First-principles data

reaction Ru(PhEt)(chd)* → Ru(cyclo[CH2CHCHCHCHCH])(PhEt)* + H* on Ru(0001) precovered with 5.0 O per nm², 1.59 nm² cell, PhEt: ethylbenzene, chd: 1,3-cyclohexadiene | harmonic transition-state theory on r²SCAN+rVV10//rev-vdW-DF2 (remark: the same calculation in rev-vdW-DF2 missed its lab check on clean surfaces' barriers; any barrier to entering the layer is left out; may be too fast, as any rise to the separated fragments isn't counted) | log10 of the reaction probability per collision from the gas (300 °C, if the layer doesn't block it) 0.0